[RPBE//rev-vdW-DF2] reaction HfH(cyclo[CCHCHCHCH])(NH)Cl* → HfH(NH)Cl* + cyclo[CCHCHCHCH]* on Hf/N-terminated HfN(100) (remark: this method puts whole depositions too far uphill): reaction energy with each species adsorbed separately = 0.93 eV
[optB88-vdW//rev-vdW-DF2] elementary step SiH3Cl* → SiH2Cl* + H* on the Co/Si-terminated CoSi(100) surface precovered by 0.6 iPr-dad nm⁻², 1.56 nm² cell, iPr-dad: 1,4-diisopropyl-1,4-diazabutadiene (remark: not checked against measurements; it may split as it lands): reaction energy with each species adsorbed separately = -0.15 eV
[RPBE//rev-vdW-DF2] dissociation of adsorbed HCOOH into adsorbed HCOO and H on PF3-precovered Ir(111) (2.9 PF3 per nm²), supercell area of 1.03 nm² (remark: not checked against measurements): reaction energy with each species adsorbed separately = -0.32 eV
[r2SCAN+rVV10] hydroxylated monoclinic HfO2(-111), with 2.3 terminal OH, 2.3 bridging OH and 2.3 H2O per nm², reaction O-H* + HfCl4 → O-HfCl3* + HCl (first ligand exchange), 1.31 nm² cell (remark: not checked against measurements; other bonds change too): reaction energy from separated reactants to separated products = -1.36 eV
[RPBE//rev-vdW-DF2] the reaction CH3OH* → CH3* + OH* on Ru(10-15) precovered with 8.9 CO per nm², 1.35 nm² cell (remark: not checked against measurements; the layer rearranges into a higher form than its reference, and a lower one may exist; the search may have missed a lower arrangement of the layer): reaction energy with each species adsorbed separately = 0.15 eV
[r2SCAN+rVV10//rev-vdW-DF2] the reaction CH3N(CH2)CH2CH2N(CH3)CH3* → CH3N(CH3)CH2CH2NCH3* + CH2* on Al-terminated NiAl(100) (remark: not checked against measurements): reaction energy with each species adsorbed separately = -1.17 eV
[r2SCAN+rVV10] (100) surface of LiF, ligand transfer F* + Zn(acac)2 → acac* + ZnF(acac), which hands acac to a top Li atom (originally bonded to 5 F), 1.18 nm² supercell (remark: not checked against measurements; the ligand ends on another atom): reaction energy from the separated reactants to the separated products = 1.59 eV
[optB88-vdW//rev-vdW-DF2] dissociation of adsorbed CH3CHCH into CH2CHCH* and H* on Al-terminated Ni2Al3(10-11) (remark: not checked against measurements): reaction energy with each species adsorbed separately = -0.37 eV
[r2SCAN+rVV10//rev-vdW-DF2] CCHCH2CHCCHCH2CO + O → CCHCH2CHCCHCHCO + OH reaction with all species adsorbed on Pt(111) (remark: not checked against measurements): reaction energy with each species adsorbed separately = -0.13 eV
[rev-vdW-DF2 on r2SCAN+rVV10 geometries] PSG with a cation fraction P/(P + Si) of 1/9 (model Si32P4O74), reaction P=O + HCl → P(Cl)-OH of one molecule with one P=O bond, for a typical P=O bond of 1.45 Å, d(P–O) = 1.45, 1.57, 1.57, 1.58 Å at the attacked P, doubly bonded O coordinated to 1 P (remark: the same calculation in r2SCAN+rVV10 missed its lab check on reaction energies; the glass is a bond-switching model): energy of the product minus that of the free molecule plus the empty glass = 0.68 eV
[rev-vdW-DF2//r2SCAN+rVV10] Si(110) with all other surface sites terminated by H, reaction PH2* + H* → PH* + H2(g) (elimination from an adsorbed fragment; the group's H leaves with the other site's H) at two bonded surface atoms (Ge-PH2 and Ge-H), cell area 1.25 nm² (remark: not checked against measurements; the path's product lies well above the lowest): E(separated products) − E(initial state) = 1.99 eV, reaction energy with the products still adsorbed = 1.91 eV, desorption energy of the gaseous byproduct = 0.08 eV
[HSE06-D3(BJ)//r2SCAN+rVV10 with a ωB97M-V cluster correction] (111) surface of germanium with every outermost atom terminated by a single fluorine atom, etch step (*Ge)2GeF2 + H(g) → (*Ge)GeHF2 + *Ge• (H• breaking the Ge-Ge back bond; once the site has reacted with 1 F2), cell area 1.25 nm² (remark: not checked against measurements; an adsorbed atom starts beneath the surface): ΔE_rxn from isolated reactants to product = -1.40 eV
[rev-vdW-DF2//r2SCAN+rVV10] (100) surface of HfF4, ligand transfer F* + SiCl4 → Cl* + SiFCl3, which hands Cl to a top Hf atom (originally bonded to 6 F; already with 2 Cl in place of as many F), 1.52 nm² supercell (remark: not checked against measurements; other bonds change too): reaction energy from the separated reactants to the separated products = 0.41 eV, reaction energy to the adsorbed products, referenced to the separated reactants, excluding desorption = -0.20 eV, desorption energy of the product molecule = 0.61 eV
[r2SCAN+rVV10//rev-vdW-DF2] reaction ScCp2Cl* + SiH3* → ScCp2* + SiH3Cl* on Sc/Si-terminated ScSi(010) (axes c < a < b) (remark: this method puts whole depositions too far uphill): reaction energy with each species adsorbed separately = 1.55 eV
[RPBE//r2SCAN+rVV10] In2O3 (bixbyite), (111) surface, no adsorbates, ligand transfer O* + MoF6 → O-MoF5* + F*, which hands F to a top In atom (originally bonded to 5 O), 1.78 nm² supercell (remark: not checked against measurements; a halogen has also taken the site of a surface O): energy of reaction at the most stable site found, referenced to the separated reactants = -2.02 eV
[rev-vdW-DF2] reaction Zr(N(CH3)2)3* → Zr(N(CH3)2)2* + N(CH3)2* on Al-terminated D023-ZrAl3(110) (remark: this method puts whole depositions too far uphill): reaction energy with each species adsorbed separately = -0.53 eV
[rev-vdW-DF2 on r2SCAN+rVV10 geometries] amorphous LaAlO3, reaction La-O + H2 → La-H + H-O of one molecule with one La-O bond, at one 2.79 Å bond picked for a low transition state, with the attacked La bonded to 6 O, and the leaving O to 4 La at angles of 87°, 127° and 130° to the bond (remark: the same calculation in r2SCAN+rVV10 missed its lab check on reaction energies; a learned potential made the glass; other bonds change too; the search is unsure in glasses with a metal; the attacked bond doesn't fully break): energy of the product minus that of the free molecule plus the empty glass = 0.13 eV
[r2SCAN+rVV10//rev-vdW-DF2] the reaction Rh(acac)(cod)* + O* → Rh(CH3C(O)CHC(CH2)O)(cod)* + OH* on Rh(211), acac: acetylacetonate, cod: 1,5-cyclooctadiene (remark: this method puts whole depositions too far uphill; the slab's lower magnetic state isn't used): reaction energy with each species adsorbed separately = -0.74 eV
[optB88-vdW//rev-vdW-DF2] the reaction Co(NO)* → Co* + NO* on Co/Si-terminated CoSi2(110) (remark: this method puts whole depositions too far uphill): reaction energy with each species adsorbed separately = -0.41 eV
[r2SCAN on r2SCAN+rVV10 geometries] borosilicate glass with four B to 15 Si (modelled as Si30B8O72), reaction B-O + HCl → B-Cl + H-O of one molecule with one B-O bond, mean over 3 typical bonds (remark: the same calculation in r2SCAN+rVV10 missed its lab check on reaction energies; the glass is a bond-switching model; at some sites the attacked bond doesn't fully break): energy of the product minus that of the free molecule plus the empty glass = 0.79 eV
[optB88-vdW//rev-vdW-DF2] CH2CCHNH2* → CH2CCHNH* + H* on θ-CuAl2(101) (Al/Cu-terminated) (remark: not checked against measurements): reaction energy with each species adsorbed separately = -0.40 eV
[r2SCAN+rVV10//rev-vdW-DF2] the reaction Al(CH3)3F* + WOF3* → Al(CH3)2F* + WO(CH3)F3* on W(110) (remark: this method puts whole depositions too far uphill; a pose with a barely broken bond is lower; a bond is so stretched that an adsorbate may be little more than its pieces): reaction energy with each species adsorbed separately = -0.50 eV
[rev-vdW-DF2 on r2SCAN+rVV10 geometries] amorphous As2Se3, reaction As-Se + NH3 → As-NH2 + H-Se of one molecule with one As-Se bond, at one 2.5 Å bond picked as typical, with the attacked As bonded to 3 Se, and the leaving Se to 2 As at an angle of 88° to the bond (remark: the same calculation in r2SCAN+rVV10 missed its lab check on reaction energies; a learned potential made the glass; the attacked bond doesn't fully break): energy of the product minus that of the free molecule plus the empty glass = 0.99 eV
[RPBE//r2SCAN+rVV10] fluorinated α-Al2O3(0001) with 10.2 F/nm², ligand transfer F* + Al(CH3)3 → CH3* + AlF(CH3)2, which hands CH3 to a top Al atom (originally bonded to 2 O and 2 F; already with 2 CH3 in place of as many F), 1.37 nm² supercell (remark: not checked against measurements; other bonds change too; the product has a lower form; the starting surface has a lower form): reaction energy from the separated reactants to the separated products = 3.40 eV, desorption energy of the product molecule = 1.40 eV
[rev-vdW-DF2] reaction Al(N(CH3)2)(iPr-amd)* → Al(N(CH3)2)* + iPr-amd* on Al/Cu-terminated η2-CuAl(001) (axes b < c < a), iPr-amd: N,N'-diisopropylacetamidinate (remark: this method puts whole depositions too far uphill): reaction energy with each species adsorbed separately = -0.23 eV
[rev-vdW-DF2//r2SCAN+rVV10] Cl-covered RuAl(110) (6.0 Cl/nm² on the terrace), etch step *RuCl + *Cl → RuCl2(g) (the Ru is an adatom, and takes Cl from the terrace), 1.00 nm² supercell (remark: not checked against measurements; its electronic state is in doubt; r2SCAN+rVV10's magnetism here may be an artefact): surface reaction energy before product desorption = 0.11 eV, ΔE_r to the lowest-energy adsorbed product found = 0.11 eV
[PBE0-D3(BJ) on r2SCAN+rVV10 geometries] non-crystalline Ta2O5, reaction Ta-O + HCl → Ta-Cl + H-O of one molecule with one Ta-O bond, for one representative 1.87 Å Ta–O bond, attacked Ta coordinated by 6 O, leaving O by 2 Ta, Ta–O–Ta angle 135° (remark: the same calculation in r2SCAN+rVV10 missed its lab check on reaction energies; a learned potential made the glass; other bonds change too; the search is unsure in glasses with a metal; the molecule splits at another bond first; the attacked bond doesn't fully break): energy of the product minus that of the free molecule plus the empty glass = 0.99 eV
[HSE06-D3(BJ)//r2SCAN+rVV10] a-SiO2 surface with an areal OH density of 4.1 × 10¹⁴ cm⁻², reaction O-H* + O-PO(OMe)2* → (O)2PO(OMe)* + MeOH (later ligand exchange; following O-H* + PO(OMe)3 → O-PO(OMe)2* + MeOH; the grafted P is bonded to one O of the surface), cell area 1.45 nm² (remark: not checked against measurements; one patch of a glass that a learned potential made): E(separated products) − E(initial state) = 0.83 eV, ΔE (reaction, separated products, best site found) = 0.70 eV, reaction energy with the products still adsorbed = 0.50 eV, desorption energy of the gaseous byproduct = 0.34 eV
[RPBE//rev-vdW-DF2] dissociation of adsorbed Si3H8 into adsorbed SiH3SiHSiH3 and adsorbed H on the Si-terminated (011) surface of PtSi (b < a < c setting) precovered with 15.8 Si per nm², supercell area of 1.58 nm² (remark: not checked against measurements; the surface itself rearranges; the layer rearranges into a lower form than its reference; an adsorbed state may be short-lived; the search may have missed a lower arrangement of the layer): reaction energy with each species adsorbed separately = -1.22 eV
[PBE0-D3(BJ) on r2SCAN+rVV10 geometries] non-crystalline La2Si2O7, reaction La-O + HBr → La-Br + H-O of one molecule with one La-O bond, site: one bond selected for low TS energy, length: 2.4 Å, attacked La neighbours: 9 O, leaving O neighbours: 1 Si + 2 La, angles to the bond at O: 103°, 134° (remark: the same calculation in r2SCAN+rVV10 missed its lab check on reaction energies; a learned potential made the glass; other bonds change too; the search is unsure in glasses with a metal; the molecule falls apart with no barrier; the attacked bond doesn't fully break): energy of the product minus that of the free molecule plus the empty glass = -1.69 eV
[r2SCAN on r2SCAN+rVV10 geometries] silicon-rich hydrogenated amorphous silicon nitride (SiN:H) with 13% H (modelled as Si52N56H16), reaction Si-Si + H2 → Si-H + H-Si of one molecule with one Si-Si bond, at one 2.37 Å bond picked as typical, with the attacked Si bonded to 2 N and 2 Si, and the leaving Si to 1 H, 2 N and 1 Si at angles of 100°, 114° and 119° to the bond (remark: the same calculation in r2SCAN+rVV10 missed its lab check on reaction energies; the glass is a bond-switching model): energy of the product minus that of the free molecule plus the empty glass = 0.86 eV
[r2SCAN+rVV10//rev-vdW-DF2] Mo3Si(110) surface reaction SiH2Cl2* → SiH2Cl* + Cl* (Si-terminated slab, 8.9 at./nm² of preadsorbed Si), supercell area of 1.35 nm² (remark: not checked against measurements): reaction energy with each species adsorbed separately = -1.01 eV